First-principles data

the Al-terminated θ-CuAl$_2$(110) surface with one C adatom per supercell (cut with its top layer 1.35 Å above the next (Al) layer, termination variant 1, 163 Å² surface cell) was studied in PBEsol + Boltzmann transport (remark: the same calculation in r2SCAN missed its lab check on pure metals), where its diffusivity of surface scattering, 1 - p (0 if perfectly specular) equals 0.626, its (ρ$_{film}$ − ρ$_0$)·t/2 for a thick film with two identical surfaces, averaged over current directions equals 7.81 μΩ cm nm, its excess resistivity × film thickness per surface, thick-film limit, for current flow along [001] equals 7.27 μΩ cm nm, its excess resistivity × film thickness per surface, thick-film limit, for current flow along [1-10] equals 8.36 μΩ cm nm, its diffuse scattering cross section per defect equals 40.7 Å² and its Δ(ρt) relative to the clean surface, per defect per nm² equals 5.08 μΩ cm nm.
A Si atom occupying a Sb lattice site in aluminum antimonide [#216] ([defect] = 1×10²⁰ cm⁻³, q = -1, ignoring scattering from mobile carriers) was studied in HSE06 (partly with r2SCAN force constants) + T-matrix and Boltzmann transport (remark: the same calculation in r2SCAN missed its lab check on dopants that give free carriers; the defect's scattering is probably a little low), where its κ$_{ph}$ at 300 K for a 20 nm phonon-boundary scattering length equals 5.03 W/m·K, its κ$_{ph}$ at 300 K for a 100 nm phonon-boundary scattering length equals 11.0 W/m·K and its κ$_{ph}$ at 300 K for a 1000 nm phonon-boundary scattering length equals 21.7 W/m·K.
Within B2GP-PLYP-D3(BJ)//ωB97X-D3(BJ), the gas-phase dissociative ionization e⁻ + GeH3(OiPr) → GeH3⁺ + OiPr + 2 e⁻ (remark: not checked against measurements) is found to have a thermochemical threshold at 0 K of 11.73 eV.
the gas-phase reaction GeH3Cl → GeH3 + Cl was studied in r2SCAN-D4//PBE0-D3(BJ), where its bond dissociation enthalpy at 298 K equals 395.4 kJ mol⁻¹.
gaseous Ru(C6H6)(cod) (name: (benzene)(1,5-cyclooctadiene)ruthenium) was studied in binary-encounter-Bethe (BEB) theory on Hartree-Fock orbitals with an ωB97M-V threshold (remark: not checked against measurements; Hartree-Fock's electronic state may differ from DFT's), where its electron-impact ionization rate constant (Maxwellian EEDF, T$_e$ = 2 eV) equals 2e-15 m³/s, its electron-impact ionization rate constant (Maxwellian EEDF, T$_e$ = 3 eV) equals 1.2e-14 m³/s, its electron-impact ionization rate constant (Maxwellian EEDF, T$_e$ = 5 eV) equals 6.2e-14 m³/s and its electron-impact ionization rate constant (Maxwellian EEDF, T$_e$ = 10 eV) equals 2.9e-13 m³/s.
the aqueous cleavage of the Sn-O bond of Sn(CH3)(OH)2-OSn(OH)2CH3 (a cluster model of a tin-oxo resist) by HF2⁻ with NH4⁺ (3 further explicit waters, etchant at 1 mol/L, its parts already together, a path on which the metal first binds the new group) was studied in LC-ωPBE-D3(BJ)/SMD//B3LYP-D4 (remark: this method missed its lab check; includes the metal's uptake of water; the metal may hold too few waters; forms with a further bridge, which can be much lower, were left out), where its Gibbs free energy of the reactant complex relative to the separated reactants at 25 °C equals -5.7 kJ mol⁻¹, its ΔG‡(TS1) vs. separated reactants (Sn–F formation, 25 °C) equals 3.4 kJ mol⁻¹, its Gibbs free energy of the first intermediate (bond intact, new non-water ligand on the metal) relative to the separated reactants at 25 °C equals -37.5 kJ mol⁻¹, its Gibbs free energy change ΔG on going from the separated reactants to the second TS (Sn–F bond formation) at 25 °C equals 4.3 kJ mol⁻¹, its Gibbs free energy of the second intermediate (bond intact, new non-water ligand on the metal) relative to the separated reactants at 25 °C equals -31.7 kJ mol⁻¹ and its free energy at 25 °C of the third activated complex (2 hydrogen transfers) with the separated reactants taken as zero equals -5.9 kJ mol⁻¹.
SiCl$_2$OH adsorbed at the Ru/Si-terminated (110) face of CsCl-type RuSi was studied in r2SCAN+rVV10//rev-vdW-DF2 (remark: the same calculation in rev-vdW-DF2 missed its lab check), where its E$_f$ (vs. H$_2$O(g), SiH$_4$(g), HCl(g), H$_2$(g)) equals -4.13 eV.
Within r2SCAN-D4//ωB97X-D3(BJ), the gas-phase dissociative electron attachment e⁻ + Au(PF3) → Au⁻ + PF3 (remark: not checked against measurements) is found to have a thermochemical threshold at 0 K of -1.11 eV.
Within r2SCAN+rVV10, the reaction C4H12NOSi* + H* → C4H13NOSi at a full inhibitor layer of bis(dimethylamino)dimethylsilane (bound by SiMe2(NMe2)2 + H* → SiC4H12N* + C2H7N; 1.8 per nm²) on amorphous Al2O3 with 7.2 OH per nm² (1.11 nm² cell) (remark: this method missed its lab check on layers' densities and losses; one patch of a glass that a learned potential made; the slab has a lower form) is found to have an activation energy E$_a$ of 0.45 eV, a reaction energy to the adsorbed products of 0.38 eV, a reaction energy to the separated products of 1.76 eV and a desorption energy of the gaseous by-product of 1.38 eV.
the reaction Ru(CH2CHCHCH2)(CO)3(g) + 4 (CH3)2NNH2(g) → Ru(s) + 4 CH3NCH2(g) + 4 HCN(g) + 3 CO(g) + 7 H2(g) was studied in RPBE//rev-vdW-DF2 (remark: this method missed its lab check, putting depositions too far uphill), where its reaction energy (electronic) equals 7.80 eV, its free energy of reaction, ΔG$_r$, at 200 °C and a partial pressure of 1 bar for each gas equals -3.27 eV, its free energy of reaction, ΔG$_r$, at 300 °C and a partial pressure of 1 bar for each gas equals -5.13 eV and its free energy of reaction, ΔG$_r$, at 400 °C and a partial pressure of 1 bar for each gas equals -7.01 eV.
Within PBEsol + Landauer transport, the (11-23) twin interface in WC-type MoP (remark: the same calculation in r2SCAN missed its lab check on pure metals' clean boundaries) is found to have an area-specific resistance of 1.58 fΩ m², a mean electron reflectivity of 53.7 % and a conductance per area from the Landauer formula of 0.3404 ×10¹⁵ S/m².
Within HSE06-D3(BJ)//r2SCAN+rVV10, the etch step (*Ge)(*Si)SiF2 + HF(g) → (*Ge)SiF3 + *SiH (HF breaking the Si-Si back bond; once the site has reacted with 1 HF) on H-terminated Si$_{0.5}$Ge$_{0.5}$(100)-(2×1) with one H per dimer atom (at the Si that starts bonded to F at 1.60, F at 1.61, Si at 2.35 and Ge at 2.39 Å, whose 2.35 Å bond breaks, 1.22 nm² cell) (remark: not checked against measurements; one random arrangement of the alloy) is found to have a pre-reaction adsorption energy (negative = favorable) of -0.25 eV and a ΔE (separated reactants → product) of -1.09 eV.
Within r2SCAN, a Ga atom (bonded to 4 O; 2.54 Å from the defect) at interstitial H (charge -1; as H on metal; nearest metals Zn at 1.7 Å, In at 1.8 Å, Ga at 2.5 Å, Zn at 3.3 Å and Zn at 3.3 Å) in amorphous InGaZnO4 (cooled at 270 K/ps) (remark: such values missed their lab check; a learned potential made the glass; usually not the lowest form at this charge) is found to have a gallium-71 quadrupolar coupling C_Q of -16.5 MHz and a quadrupole asymmetry parameter η of 0.57.
the gas-phase ion-pair formation e⁻ + BBr3(PMe3) → BBr2(PMe3)⁺ + Br⁻ + e⁻ was studied in B2GP-PLYP-D3(BJ)//ωB97X-D3(BJ) (remark: not checked against measurements), where its thermochemical threshold at 0 K equals 6.10 eV.
Within PBEsol + Boltzmann transport with a constant mean free path, LaGeI [#164] (at the r2SCAN equilibrium geometry) (remark: the same calculation in r2SCAN missed its lab check; without dispersion, so weakly bound layers or chains may lie too far apart; so anisotropic that a polycrystal's value can lie far from the mean; numerically unsure, as it hardly conducts in one direction) is found to have a normal Hall coefficient at 295 K (low field along a, negative for n-type conduction) of -26.1 ×10⁻¹⁰ m³/C, an ordinary Hall coefficient R$_0$ in the low-field limit (T = 295 K, H ∥ c, negative for electrons) of -16.2 ×10⁻¹⁰ m³/C and a directionally averaged low-field Hall coefficient R$_0$ at T = 295 K of -22.8 ×10⁻¹⁰ m³/C.
Within HSE06 on r2SCAN geometries, an O atom (bonded to 4 Ga; 2.63 Å from the defect) at interstitial H (charge -1; as H on metal; nearest metals Ga at 1.6 Å, Ga at 2.4 Å, Ga at 2.6 Å, Ga at 2.9 Å and Ga at 2.9 Å) in amorphous Ga$_2$O$_3$ (a-Ga$_2$O$_3$) (remark: such values missed their lab check; a learned potential made the glass; the structure isn't a minimum in HSE06; usually not the lowest form at this charge; the sign means little, as η is near 1) is found to have an oxygen-17 quadrupolar coupling C_Q of -3.01 MHz.